DFT results

PBEsol + non-self-consistent spin-orbit coupling on rescaled r2SCAN geometries run on NbP (I41md), free-standing 0.66 nm thick (112) film, 6 atomic layers, unlike faces with the top one Nb-terminated, with 3.4 H atoms/nm² adsorbed in an ordered layer on the top face, 300 K, current along [11-1] (remark: not checked against measurements) finished: ballistic conductance per unit width = 1.96 G₀/nm, ballistic conductance per unit area = 0.233 ×10¹⁵ S/m², ratio of ballistic conductance per cross-sectional area to that of the bulk = 6.62, CRTA conductivity divided by the bulk value at identical τ = 4.10
PBEsol on rescaled r2SCAN geometries run on tetragonal NbAs (niobium arsenide) (I41md), suspended (112)-oriented film, 1.13 nm in thickness,, 10 atomic layers, unlike faces with the top one Nb-terminated, with 3.2 Cl atoms/nm² adsorbed in an ordered layer on the top face, 300 K, current along [1-10] (remark: not checked against measurements; functionals differ widely on its moments) finished: ballistic-limit G/W (chemical potential shift Δμ = -0.2 eV) = 1.92 G₀/nm, ballistic-limit G/W (chemical potential shift Δμ = -0.1 eV) = 2.46 G₀/nm, ballistic-limit G/W (chemical potential shift Δμ = +0.1 eV) = 3.02 G₀/nm, ballistic-limit G/W (chemical potential shift Δμ = +0.2 eV) = 3.17 G₀/nm